Simulation summary

Hf6MnSn2 [P-62m], neutral missing Sn atom, relative to the pure elements, supercell of 27 atoms; HSE06 (remark: doubtful: it includes the strain energy of another functional's geometry); formation energy 3.64 eV
Cd4GeO8Si [P2/m], neutral Si-on-Cd antisite defect (site 1 of 2), relative to the pure elements, supercell of 28 atoms; mBEEF (remark: doubtful: it includes the strain energy of another functional's geometry); formation energy 0.45 eV
Ba2OsHO6 [Cm], neutral O vacancy (site 5 of 5), 30-atom cell, from the pure elements; PBEsol (remark: not the ground state; doubtful: the cell isn't fully relaxed); formation energy 2.44 eV
CaCuLaTe3 [Cmcm], neutral Cu-on-Te antisite defect (6-fold site), relative to the pure elements, supercell of 36 atoms; HSE06 (remark: doubtful: it includes the strain energy of another functional's geometry); formation energy 4.24 eV
CoPdPtV [I-4m2], neutral Pt-on-Pd antisite defect, relative to the pure elements, supercell of 32 atoms; PET-OMat-S (machine-learned potential); formation energy -0.39 eV
Al5NP4 [I-4], neutral N-on-P antisite, 30-atom cell, from the pure elements; PBEsol; formation energy -0.46 eV
CoGeHf [P4/nmm], neutral missing Co atom, relative to the pure elements, supercell of 24 atoms; HSE06 (remark: doubtful: it includes the strain energy of another functional's geometry); formation energy 0.98 eV
HgMgTe6Zn4 [Cm], neutral Cu at an interstitial site, relative to the pure elements, supercell of 36 atoms; r2SCAN (remark: doubtful); formation energy 1.84 eV
Sr2Sc2Bi2S [I4/mmm], neutral Sr-on-Bi antisite, 35-atom cell, from the pure elements; PET-OMat-S (machine-learned potential); formation energy 3.80 eV
Ru5Si3 [P6_3/mcm], neutral Ru-on-Si antisite defect, 32-atom simulation cell, Si-rich chemical potentials; r2SCAN; formation energy 4.14 eV
As2B5P2Sb [R3m], neutral H at an interstitial site, relative to the pure elements, supercell of 30 atoms; PET-OMat-S+D3(BJ) (machine-learned potential); formation energy 1.50 eV
Hg4Se6Si [Cc], neutral missing Se atom (site 4 of 6), relative to the pure elements, supercell of 44 atoms; HSE06; formation energy 1.25 eV